First-principles data

r2SCAN + T-matrix and Boltzmann transport predicts that a W_C center in 4H-carborundum (space group P6_3mc, No. 186) (4H, W_C(h), off-center and interstitial-plus-vacancy-like, charge +3, 1 unpaired electron, [W_C] = 1e20 cm⁻³, free-carrier scattering not included, direction-averaged value) (remark: this method missed its lab check on dopants that give free carriers; the defect's scattering is probably a little low; leaves out scattering by the defect's spin or reorientation) has a lattice thermal conductivity at 300 K with defect scattering from force-constant changes only of 151 W/m-K.